Q: What does hybrid DFT (HSE06) give for AgHg2InSe2S2 (space group Cm) (remark: doubtful: it includes the strain energy of another functional's geometry)?
A: The energy of mixing from AgHg2InS4 and AgHg2InSe4 in the Cm structure is 12.09 meV/atom.